trigonal TiS₂ [P3̄m1, No. 164], isolated sheet, 3L / LDA / work function 6.1 eV
monoclinic Hf₂ZrS₃Se₃ [Cm, No. 8] / PBE+D3(BJ) / volume 23 Å³/atom